Calculated properties

[BEEF-vdW] cubic BaO₆SrTaTl (No. 216): electron band mass = 0.35 m0
[PBEsol] monoclinic O₃Y₂ (No. 12), [100]–[010] shear strain: +2.25%: energy relative to the unstrained structure = 2.062 meV atom⁻¹, shearing stress = 2.178 GPa
[HSE12s] orthorhombic AsNbSb₂Ta₂ (No. 38): θD^el = 358.4 K
[r2SCAN] tetragonal AlCoGe (No. 129), biaxially strained by -1% in the (110) plane: volume = 14 Å³/atom
[rVV10] CrAu3 (Pm-3m) (remark: without LO-TO splitting): highest-frequency Γ mode without LO–TO splitting = 166 1/cm
[vdW-DF-C09] monoclinic S₆SeTeW₄ (No. 8) (remark: doubtful): electron band mass = 0.52 m0
[PBEsol] tetragonal Cu₂O₄Si (No. 122): net magnetization = 0.2 μB/atom
[r2SCAN] CdHgZn3Se5 (Imm2): electron band mass = 0.09 m0
[PBEsol] orthorhombic GeIrPtSi (No. 26): volume = 15 Å³/atom
[HSE06] Ti3RePt2 (P4/mmm): elastic modulus C33 = 377.5 GPa, elastic modulus C44 = 84.89 GPa, Voigt-Reuss-Hill Poisson ratio ν_VRH = 0.349, polycrystalline P-wave velocity = 5.007 km/s, transverse acoustic velocity vT in polycrystalline form = 2.411 km/s, θD^el = 325.0 K
[r2SCAN] chalcopyrite ZnSnP2 (I-42d), +1.6% uniaxial strain along [001], other dimensions held: lowest Γ-point phonon frequency excluding acoustic modes (imaginary reported as negative) = 87.24 1/cm
[r2SCAN] monoclinic Ba₃O₆W (No. 12): mean high-frequency relative permittivity = 4.196, zero-frequency electronic refractive index (directional average) = 2.049
[PBEsol] rhombohedral O₂PbV (No. 166): lattice parameter a = 3.088 Å, c = 20.69 Å, mass per unit volume = 8.460 g/cm³, mean NN distance = 2.140 Å, smallest first-neighbour distance of lead = 2.492 Å, maximum distance from Pb to its first-shell neighbors = 2.492 Å
[HSE06] tetragonal AgBaGa₃ (No. 119): DOS near EF (about ±0.2 eV) = 0.375 states/eV per atom
[r2SCAN+D3(BJ)] Ge3Ga3Sb3SeS2 (P31m), +1% uniaxial strain along [11-20] (remark: without LO-TO splitting): highest-frequency Γ mode without LO–TO splitting = 300 1/cm
[HSE06] tetragonal CoGeIrTi (No. 119), uniaxial [001] strain of -1%: energy relative to the unstrained structure = 1.182 meV atom⁻¹, σ (uniaxial, tension positive) = -1.435 GPa